DFT results

[r2SCAN meta-GGA] SrScMg2 [P4/mmm]: ρ × λ (worst axis) = 24.1 ×10⁻¹⁶ Ω m², current spin polarization = -16 %
[r2SCAN+rVV10] RbK3ZnSb2 [P6_3/mmc]: n(Rb 4p) per atom summed over filled states = 6.0, DOS-weighted average of E − E_VBM over occupied Rb 4p states = -12.10 eV, n(K 3p) per atom summed over filled states = 6.0, DOS-weighted average of E − E_VBM over occupied K 3p states = -14.52 eV, n(Zn 3d) per atom summed over filled states = 10, DOS-weighted average of E − E_VBM over occupied Zn 3d states = -6.84 eV
[r2SCAN+rVV10] C7H7N13O7 [P-1]: n(N 2p) per atom summed over filled states = 3.0, DOS-weighted average of E − E_VBM over occupied N 2p states = -5.38 eV
[r2SCAN meta-GGA] LiBa3RuO6 [R-3c]: m_e* = 11.00 m_e